DFT results

V_O defect in the interface region of a-HfO2 on a-SiO2, interface model 2, 5.3 Å into the amorphous SiO2 from interface 1, total charge 0, reaction: Si-Si + HF → Si-F + H-Si; DFT-HSE06 (remark: one path at one site in one model; not checked against measurements); EIS relative to neutral site + HF(g): -0.17 eV; apparent reaction barrier measured from the isolated neutral site and gaseous HF: 1.11 eV; final-state energy, EFS, with the bare neutral site and HF in the gas phase as the energy zero: -2.15 eV